{"compound": "monoclinic Al2GaInO6", "space_group": "Cm", "method": "DFT-PBE", "mean distance from Al to its 4 nearest neighbours [Å]": 1.881}
{"compound": "monoclinic GaAlSc2O6", "space_group": "Cm", "method": "DFT-PBE", "mean distance from Al to its 4 nearest neighbours [Å]": 1.949, "mean distance from Ga to its 4 nearest neighbours [Å]": 1.901}
{"compound": "In4Al2As3Sb3", "space_group": "Cm", "method": "DFT-PBE", "mean distance from Al to its 4 nearest neighbours [Å]": 2.607}
{"compound": "monoclinic GaAlSc4N6", "space_group": "Cm", "method": "DFT-PBEsol", "mean distance from Al to its 4 nearest neighbours [Å]": 1.948, "mean distance from Ga to its 4 nearest neighbours [Å]": 1.996}
{"compound": "monoclinic InAlGa2AsSb3", "space_group": "Cm", "method": "DFT-PBEsol", "mean distance from Al to its 4 nearest neighbours [Å]": 2.620, "mean distance from In to its 4 nearest neighbours [Å]": 2.731}
{"compound": "Al4BP5", "space_group": "Cm", "method": "DFT-r2SCAN", "mean distance from Al to its 4 nearest neighbours [Å]": 2.352}
{"compound": "monoclinic GaAl3Te2Se2", "space_group": "C2", "method": "DFT-PBEsol", "mean distance from Al to its 4 nearest neighbours [Å]": 2.922}
{"compound": "AlInB4N6", "space_group": "Cm", "method": "DFT-PBE", "mean distance from Al to its 4 nearest neighbours [Å]": 1.928, "mean distance from In to its 4 nearest neighbours [Å]": 2.123}